DFT results

1. ordered LaZn$_{0.5}$Cd$_{0.5}$ [Pmm2, No. 25]: DFT-PBEsol (remark: without LO-TO splitting) highest phonon wavenumber at q = 0 (without LO–TO splitting) 138 cm^-1
2. CaZnO$_2$ [P-4m2, No. 115]: DFT (LDA) lowest q = 0 optical phonon frequency ν$_{opt}$ (minus sign if imaginary) 181.5 cm^-1